DFT results

Calculations on the gas-phase dissociation GaCl2(NMe2) → GaCl(NMe2) + Cl with B2GP-PLYP-D3(BJ)//ωB97X-D3(BJ) (remark: not checked against measurements) yield an energy required to break the bond at T = 0 K of 4.33 eV.
Calculations on Al(N(CH3)2)2(iPr-amd) adsorbed on Al/Co-terminated CoAl(110) (iPr-amd: N,N'-diisopropylacetamidinate) with r²SCAN+rVV10//rev-vdW-DF2 (remark: the same calculation in rev-vdW-DF2 missed its lab check; the slab's lower magnetic state isn't used) yield an adsorption energy E_ads (negative = bound) of -2.08 eV and a formation energy w.r.t. Al(s) + CH₄(g) + NH₃(g) + H₂(g) of 8.07 eV.
Calculations on a lone Ir ad-atom on Co(0001) (unreacted with the surface) with RPBE (remark: the same calculation in r2SCAN+rVV10 missed its lab check) yield an energy released on adsorbing a free atom from vacuum (positive if exothermic) of 4.98 eV.
Calculations on tetragonal (P42/nmc) HfO2 with Al on 6.25% of the cation sites, Sc on 6.25% of the cation sites and compensating vacancies on 3.12% of the O sites (stress-free, one quasi-random Hf28Al2Sc2O62 cell) with r²SCAN+rVV10 (remark: the tetragonal cell is distorted, and is tetragonal only on average) yield a Q_Bader(Al), mean of 2.58 e, a Q_Bader(Hf), mean of 2.73 e, a Q_Bader(Sc), mean of 2.13 e and a Q_Bader(O), mean of -1.38 e.
With GGA-PBEsol, we obtain for randomly placed Al vacancies in NiAl in Pm-3m (11.8 per 100 lattice sites, or 24% of the Al sites) (remark: many defects may have changed form on relaxing; not fully relaxed) a N(EF) of 0.54 states/(eV atom).
Calculations on an interstitial nickel atom in ferroelectric lithium tantalate (with the pure elements as reservoirs) with rev-vdW-DF2 with HSE06 band edges (remark: a lower state may be missing; not checked against measurements) yield a ΔHf (EF = E_VBM + Eg/2) of 1.03 eV and an equilibrium charge state for a mid-gap Fermi level of 2 e.
Calculations on L10 TiAl(111) under a thin melt-quenched Al2O3 layer (layer of 49 atoms per nm², mean of 2 samples, 111 Å² surface cell) with LAK + Boltzmann transport (remark: the same calculation in r2SCAN missed its lab check on pure metals; a learned potential made the layer) yield a surface diffuseness 1 − p (0 = fully specular) of 0.899, a Δρ·d per surface, thick-film limit, averaged over current directions of 16.39 μΩ cm nm, a (ρ_film − ρ0)·t/2 for a thick film with two identical surfaces, j ∥ [1-10] of 11.91 μΩ cm nm and a (ρ_film − ρ0)·t/2 for a thick film with two identical surfaces, j ∥ [11-2] of 20.85 μΩ cm nm.
Calculations on the gas-phase oxidative addition CuCp + H2 → CuH2Cp with r²SCAN-D4 on a saddle from the learned potential OrbMol-v2 (remark: not checked against measurements; DFT didn't confirm this saddle) yield a transition-state electronic energy relative to the separated reactants (triplet path) of 201.0 kJ/mol.
Calculations on a gallium dangling bond back-bonded to three nitrogen atoms near the interface of Al₂O₃ with the (0001) surface of Al₀.₂₅Ga₀.₇₅N (0.9 Å into the Al0.25Ga0.75N from interface 1, the Ga face, (0001), of Al0.25Ga0.75N against Al2O3, total charge 0, reaction: Ga• + H2 → Ga-H + H) with LC-ωPBE (remark: one path at one site in one model; the end was held apart, and is no minimum; not checked against measurements) yield a reverse activation energy of 0.11 eV and a reaction energy (negative = exothermic) of 0.47 eV.
With RPBE at r²SCAN's lattice, we obtain for C on O's site next to Sn on Hf's site in monoclinic HfO2 in P21/c (charge +2, at a 3-fold site of O, C1 symmetry, local vibrational mode: the 2nd highest of 3) (remark: its lab check passed, but had no case like this) a harmonic vibrational wavenumber of 917 cm-1.
Calculations on the bond-breaking step that turns adsorbed AlHCl₂ into adsorbed AlHCl plus chlorine adatom on Al/Ir-terminated IrAl(110) with rev-vdW-DF2 (remark: this method puts whole depositions too far uphill; a bond is so stretched that an adsorbate may be little more than its pieces) yield a reaction energy with each species adsorbed separately of 0.27 eV.
With PBEsol on HSE06 geometries, we obtain for Al on Zn's site next to N on O's site in InGaZnO4 in P2/m (Ga and Zn ordered in rows, charge +1, spin 1/2, on the O site with 2 Ga and 2 Zn at a mean 2.03 Å, about Cs symmetry, nucleus: Ga with 4 O at 1.87 to 2.17 Å and 1 N at 1.96 Å, 1.96 Å from the atom with the most spin, mean of 2 alike) a ⁶⁹Ga quadrupolar coupling constant CQ of 11.7 MHz and a ∫(ρ↑ − ρ↓) dV over the atom's Voronoi cell of -0.006 electrons.
With HSE06 on r²SCAN geometries, we obtain for a Zn atom (neighbours O at 1.90, 1.94 and 2.08 Å; H at 1.72 Å; nearest metal In at 2.84 Å; 1.72 Å from the defect) at an O vacancy holding two H (charge 0; as two H on metals; the missing O was bonded to 1 In, 1 Ga and 1 Zn; nearest metals Ga at 2.2 Å, Zn at 2.2 Å, In at 2.3 Å, Zn at 3.3 Å and Zn at 3.5 Å) in a-In–Ga–Zn–O with cation ratio In:Ga:Zn = 1:3:6 (remark: such values missed their lab check; a learned potential made the glass) a C_Q (e²qQ/h) of ⁶⁷Zn of 25.2 MHz and an EFG asymmetry parameter η of 0.64.
With HSE, we obtain for an O vacancy near the SiO₂/Si(001) interface (model 2) (5.2 Å into the amorphous SiO2 from interface 1, at a site bonded to 2 Si) (remark: one site in one model) a spin-only total magnetic moment of the supercell, charge state 0 of 0.00 μ_B and a minimum Si–Si distance across the vacancy (q = 0) of 2.49 angstrom.
With ωB97X-D3(BJ), we obtain for gaseous SbOF2⁺ (triplet, cation of: difluorooxoantimony) (remark: a ground state's spin is unsure) a Sb–O distance of 2.467 angstrom, a Sb–F interatomic distance (central atom to ligand) of 1.850 angstrom, a F-Sb-F bond angle of 96 degrees, a min ∠F-Sb-O of 81 degrees and a largest fluorine–antimony–oxygen bond angle of 82 degrees.
Calculations on BH₃ on unpassivated, bare Mo(110) (coverage 0.89 per nm², intact) with RPBE (remark: the same calculation in r2SCAN+rVV10 missed its lab check) yield an E_ads (vs. ½ B₂H₆) of -1.51 eV.